Computed values

compound	space group	case	theory	remark	surface energy per unit area [J m⁻²]
CdSiAsP	Cc, #9	(010) face	r2SCAN	-	0.71
CaLa₂O₄	Cmce, #64	(100) face	r2SCAN	-	0.51
Sr3PtZn3	C2/m	(10-1) surface	r2SCAN	-	0.57
Dy₂(CN₂)₃	C2/m, #12	(100) face	r2SCAN+rVV10	-	0.65
calcite lutetium orthoborate	-	(101̄7) face	r2SCAN	-	1.20
Ca3Ga2O6	I4/mmm	(100) surface	r2SCAN+rVV10	-	1.15
CuIn2AsTe2	Imm2	(112) surface	r2SCAN+rVV10	-	0.53
Ag₃GeTe₄	I4̄2m, #121	(101) face	r2SCAN+rVV10	-	0.40
Sr2Zn3(PO4)2(TeO3)2	P21/c	(102) surface	r2SCAN	perhaps lowered by a distortion	0.85
Nb₅InC₂	Immm, #71	(001) face	r2SCAN	-	2.00
CsErZnTe3	Cmcm	(150) surface	r2SCAN+rVV10	-	0.37
Mo₂BeB	Amm2, #38	(113) face	r2SCAN	-	3.56
SnS2	Fd-3m	(111) surface	r2SCAN+rVV10	-	0.52
Fe₃Co₄	I4/mmm, #139	(105) face	r2SCAN	-	2.84
CsPt2Bi2	I4/mmm	(001) surface	r2SCAN+rVV10	perhaps lowered by a distortion	0.39
ordered MgSnAs₁.₅P₀.₅	C2, #5	(100) face	r2SCAN	-	0.75
Mg3MnNi8	R3m	(01-18) surface	r2SCAN	-	1.91
ordered TiGe₀.₅Si₀.₅	P2₁/m, #11	(100) face	r2SCAN	-	1.64
Ho₄MgS₇	Cm, #8	(101) face	r2SCAN+rVV10	-	0.76
Cs₄O	I4₁/amd, #141	(201) face	r2SCAN+rVV10	-	0.08
Nd₃GaO₆	Cmc2₁, #36	(021) face	r2SCAN	-	1.30
Na2ZnBr4	Pnma	(100) surface	r2SCAN	-	0.18
MnOs₃	P6₃/mmc, #194	(101̄1) face	r2SCAN	-	3.18
Nb₄GaC₃	P6₃/mmc, #194	(101̄1) face	r2SCAN	-	2.31
SrCaGa4O8	Imm2	(100) surface	r2SCAN	-	1.17
ThSc₂Co₉	R3̄m, #166	(011̄5) face	r2SCAN	perhaps lowered by a distortion	1.98
D023 HfAl3	I4/mmm	(001) surface	r2SCAN	-	1.75
Sc₂PdAl	Fm3̄m, #225	(110) face	r2SCAN	-	1.25
CaNbO3	Pnma	(121) surface	r2SCAN	-	1.43
HgCd₂O₃	R3̄m, #166	(101̄1) face	r2SCAN	-	0.74
Mg₂AsN₃	Cmc2₁, #36	(100) face	r2SCAN	-	1.49
SrIr₂O₆	P3̄1m, #162	(101̄2) face	r2SCAN	may be polar	0.95